DFT results

## La3Pt4Ga2 (C2/m)
DFT (r2SCAN) results
avg. Bader charge (La): 1.54 e
avg. Bader charge (Pt): -1.28 e
avg. Bader charge (Ga): 0.25 e